Simulation summary

| formula | symmetry | system | functional | remark | result |
|---|---|---|---|---|---|
| RuRh7 intermetallic | Fm-3m | neutral Ru vacancy (V_Ru), calculated in a cell of 32 atoms | PBEsol | - | DOS within ~0.4 eV of EF 1.223 states/eV per atom |
| CaMg2Cu2 intermetallic | I4/mmm | Zn incorporated on the Cu sublattice (Zn_Cu), 1 in every 10 substituted | r²SCAN+rVV10 | - | DOS within ~0.4 eV of EF 0.449 states/eV per atom |
| titanium tantalum germanide Ti2Ta3Ge3 | P63/mcm | neutral Ti antisite on the Ta site (Ti_Ta), vs. pure elements, 32 atoms/cell | PET-MAD-S 1.6 (machine-learned potential) | doubtful: the cells may differ in a second way, such as a distortion that only some of them made, so their differences needn't come from the stated change | E_f -0.59 eV |
| lanthanum copper gold arsenide La2Cu3AuAs4 | P-4m2 | neutral As antisite on the Cu site (As_Cu) (4-fold site), calculated in a cell of 40 atoms | r2SCAN | - | DOS within ~0.4 eV of EF 0.308 states/eV per atom |
| A15 Mo3Pt | Pm-3n | Pd substituting for Mo, 2.08% Pd | LDA | doubtful | DOS within ~0.4 eV of EF 1.004 states/eV per atom |
| Ge2TiSiO8 | Pmmm | - | PBEsol | - | reciprocal of the direction-averaged inverse hole effective mass 1.521 m_0; energy relative to the composition-weighted average of GeSiO4 and GeTiO4 in their Pmmm forms 10.64 meV/atom |
| TiRh7 | Fm-3m | neutral Ti vacancy, 32-atom cell, Ti-rich | SevenNet-0 (machine-learned potential) | - | E_f 3.70 eV |
| Y2Ni2Sn intermetallic | P4/mbm | (100) slab, film 10.9 angstroms in thickness | MS-B86bl | - | work function Φ 2.76 eV |
| lanthanum vanadium nitride LaVN2 | P3121 | (10-10) slab, film 16.0 angstroms in thickness | PBEsol | doubtful | max. atomic spin moment ms 0.649 μ_B |
| CsGeO6I | P312 | neutral H interstitial (H_i), calculated in a cell of 27 atoms | r²SCAN+D3(BJ)-ATM | - | net spin magnetisation per cell 1 μ_B; max. atomic spin moment ms 0.172 μ_B |
| CuAsF5 | C2/c | - | r²SCAN+rVV10 | - | net spin magnetisation per cell 4 μ_B; max. atomic spin moment ms 0.788 μ_B |
| Au2Ag2Sn | C2/c | - | HSEsol | - | theoretical VBM–CBM gap 0.00 eV |
| Th3P4-type La3Se4 | - | Br incorporated on the Se sublattice (Br_Se), 1 in every 16 substituted | OFR2 | - | DOS within ~0.4 eV of EF 0.726 states/eV per atom |
| BaPtN | P42/mmc | Au substituting for Pt, 1 in 8 | SCAN | doubtful: it includes the strain energy of another functional's geometry | ΔE_sub 1.24 eV |
| Ge3SiC | Cm | (010) slab, film 7.3 angstroms in thickness | MS-B86bl | - | EA 4.33 eV |
| Ir3Zn2 intermetallic | R-3m | - | GAM | - | DOS within ~0.4 eV of EF 0.770 states/eV per atom |